DFT results

When a sheet of Hf3TiS4Se4 is calculated with DFT-PBEsol, the electron affinity is 5.39 eV.
When an atomically thin sheet of Mg2CoBr6 (P-31m) (1 layer) is calculated with rev-vdW-DF2, the ionization energy is 6.34 eV.
We ran DFT-HSE06 on a Ca_Y center in YScB4 (P6/mmm) (1 in 9) and found that its density of states within about 0.4 eV of the Fermi level is 0.228 states/eV per atom.
When Mg2GaAl2 (P2/m) is calculated with PET-MAD-S 1.6 (machine-learned potential) (remark: doubtful), the formation energy is -0.01 eV per atom.
When the (010) facet of MnBSi (P21/m) (7.1 Å film) is calculated with DFT-PBEsol, the work function is 4.67 eV.
When the (11-20) facet of Sr2PtNiO6 (R-3) (5.6 Å film) is calculated with DFT-HSE06, the electron affinity is 4.82 eV.
When the (10-10) surface of Mg3La3PdIn2 (P-62m) (19.8 Å film) is calculated with r²SCAN+SOC (remark: doubtful: it includes the strain energy of another functional's geometry), the surface energy is 1.03 J/m².
We ran DFT-r2SCAN on a neutral Vac_Se center in Ga3Se4 (P-43m) (28-atom cell) and found that its density of states within about 0.4 eV of the Fermi level is 0.029 states/eV per atom.
We ran rSCAN on BaSr2PbO5 (P-42m) (remark: doubtful: it includes the strain energy of another functional's geometry) and found that its energy of mixing from Ba3PbO5 and Sr3PbO5 in the P-43m structure is 4.842 meV/atom.
We ran DFT-r2SCAN on Hf substituting for Cu in LaCuO3 (R-3c) (1 in 8) and found that its lattice constant a is 5.543 Å, its lattice constant c is 13.33 Å, its mean distance from the doped site to its 6 nearest neighbours is 2.039 Å and its change in volume per atom is 3.281 %.
When a neutral Vac_F center (4-fold site) in CsRbTeF6 (P3) (27-atom cell) is calculated with DFT-PBEsol, the net spin moment of the cell is 1 μB and the largest spin moment on one atom is 0.221 μB.
We ran r²SCAN+D3(BJ)-ATM on the (10-10) facet of CsVI3 (P63/mmc) (20.7 Å film) (remark: not the ground state) and found that its ionization energy is 3.84 eV.
When a Mg_Zn center in Ca2Zn3Al (P63/mmc) (1 in 18) is calculated with DFT-HSE06, the density of states within about 0.4 eV of the Fermi level is 0.335 states/eV per atom.
We ran rVV10 on an In_Mo center (site 2 of 2) in ZrWMo2S8 (P3m1) (1 in 8) and found that its density of states within about 0.4 eV of the Fermi level is 0.276 states/eV per atom.
When the (11-20) facet of PtBi2Se (R-3m) (7.9 Å film) is calculated with r²SCAN+SOC, the density of states within about 0.2 eV of the Fermi level is 0.558 states/eV per atom.
When a neutral Mn-on-Y antisite (site 4 of 4) in Y4MnGe8 (Pmm2) (26-atom cell, from the pure elements) is calculated with PET-OMat-S (machine-learned potential), the formation energy is 3.42 eV.
We ran PET-MAD-S 1.6+D3(BJ) (machine-learned potential) on Cu2HgSiTe4 (Pmn21) and found that its shear modulus (Hill average) is 21.75 GPa, its Young's modulus (Hill average) is 57.65 GPa, its highest zone-centre vibration of the computed cell is 351.5 cm⁻¹, its Poisson's ratio (Hill average) is 0.325, its longitudinal speed of sound in a polycrystal is 3.591 km/s and its transverse speed of sound in a polycrystal is 1.828 km/s.
We ran r²SCANh on a Hg_Al center in Ga3AlN2P2 (Amm2) (1 in 4) and found that its theoretical gap between filled and empty levels is 0.000 eV.
When HfPd4Zn5 (P4/mmm) is calculated with WC, the density of states within about 0.2 eV of the Fermi level is 0.405 states/eV per atom.
When Cs2HfBrCl4I (I4mm) is calculated with PET-OMat-S+D3(BJ) (machine-learned potential), the elastic Debye temperature is 120.3 K.
When the (11-20) facet of ScSH (P-6m2) (3.5 Å film) is calculated with PET-OMAD-S (machine-learned potential), the surface energy is 1.00 J/m².
We ran DFT-HSE06 on a (10-10)-oriented slab of Zr3RhCo2Ga3 (about 12 Å thick (on the ordered crystal's own axes), with Fe for the outermost Co) and found that its theoretical band gap is 0.00 eV.
When a neutral Pt-on-B antisite in CaPt3B (P-6m2) (30-atom cell, from the pure elements) is calculated with DFT-PBEsol, the formation energy is 2.48 eV.
We ran r²SCAN+SOC on the (110) surface of Rh2Pt (I4/mmm) (9.5 Å film) and found that its density of states within about 0.2 eV of the Fermi level is 1.627 states/eV per atom.